Simulation summary

Calculations on the reaction Ru(acac)2(CO)2 → Ru(acac)2(CO)* + CO (Ru(acac)2(CO)2 = bis(acetylacetonato)dicarbonylruthenium) at a full inhibitor layer of (dimethylamino)trimethylsilane (bound by SiMe3(NMe2) + H* → SiC3H9* + C2H7N; 2.8 per nm²), less one molecule per cell, on a-SiO2 with an OH site density of 4.1 sites/nm² (1.45 nm² slab cell, gas phase at 10 Pa) with transition-state theory on HSE06-D3(BJ)//r²SCAN+rVV10 (remark: not checked against measurements; an unconfirmed saddle; crowded by its periodic images; one patch of a glass that a learned potential made; the slab has a lower form; with estimated vibrations) yield a log10 of the forward rate constant from the adsorbed state (s⁻¹) at 250 °C of -7.3.